compound; symmetry; functional; result
Ag2MgP2S6; C2/c; DFT (r2SCAN); "hole eff. mass (4° from a) 0.92 m_0; hole effective mass along b 1.1 m_0; mh* (4° from c*) 9.2 m_0"
CsGa(SeO₄)₂; P-3, no. 147; DFT (r2SCAN); "5p-projected electron count per Cs site in the occupied bands 6.0; band center ε_5p − E_VBM of occupied Cs states -5.10 eV; 4s-projected electron count per Ga site in the occupied bands 0.5; band center ε_4s − E_VBM of occupied Ga states -7.13 eV; 4p-projected electron count per Ga site in the occupied bands 0.8; band center ε_4p − E_VBM of occupied Ga states -5.19 eV"
Tl₃In₃CrCl₈; C2/m, no. 12; r²SCAN+U+rVV10; magnitude of the Cr spin magnetic moment with spin-orbit coupling 3.48 μ_B
YbSnF₆; R-3, no. 148; DFT (r2SCAN); mean atomic volume 18.3 Å^3/atom
CrPSe₂S₂; C2/m, no. 12; r²SCAN+rVV10; "first-neighbor distance r(P–S) 2.10 Å; first-neighbor distance r(P–Se) 2.17 Å; first-neighbor distance r(Cr–S) 2.43 Å"
Fe(BC₄N₄)₂·2H₂O; I-42d, no. 122; r²SCAN+rVV10; "Nv at 300 K 2.1e+20 cm⁻³; separation of the two highest valence bands in the VBM spin channel 0.01 eV; magnitude of the VBM offset between spin channels 1.57 eV"
BaIr6Ga12; R-3m; DFT (r2SCAN); "first-neighbor distance r(Ir–Ga) 2.50 Å; first-neighbor distance r(Ba–Ga) 3.34 Å"
MgNi₂PdN; P4/mmm, no. 123; DFT (r2SCAN); mean atomic volume 11.6 Å^3/atom
Cs₃WF₆; P4/mnc, no. 128; r²SCAN+U; "valence band edge splitting ΔEv between spin channels 3.90 eV; spin splitting between the conduction band edges 0.23 eV"
Ti4VMn5; P4/mmm; r²SCAN with spin–orbit coupling; spin magnetization μ₀M 0.32 T
La(BH₄)₃; Fm-3c, no. 226; DFT (r2SCAN); splitting of the top two valence bands 0.00 eV
Sc₂Mg₃Au₂Zn; P-4m2, no. 115; DFT (r2SCAN); "mean Sc Bader volume 12.1 Å3; mean Mg Bader volume 7.4 Å3; mean Au Bader volume 39.8 Å3; mean Zn Bader volume 22.7 Å3"